thermal ALD of Ir on Ir(111) using sequential pulses of Ir(EtCp)(COD), O$_3$ and H$_2$, doses: 10 Pa for 2 s then 100 Pa for 10 s then 100 Pa for 10 s, with 5 s purges, cod: 1,5-cyclooctadiene / a mean-field microkinetic model on rev-vdW-DF2 (worse than guessing on published processes) (remark: this model missed its lab check; the model has no sink for the precursor's carbon, so any that stays limits growth; no growth of Ir; that may be false, as this functional puts deposition too far uphill; not yet steady) / net growth per cycle (GPC) of Ir at 100 °C: 0.0052 atoms/nm²